WMo2Se2S4 (space group P3m1)
functional: HSE06+D3
ΔH$_{f}$: -0.85 eV per atom

Al$_{4}$O$_{3}$(AsO$_{4}$)$_{2}$ (space group P-1)
functional: r2SCAN+D4
ΔH$_{f}$: -2.49 eV per atom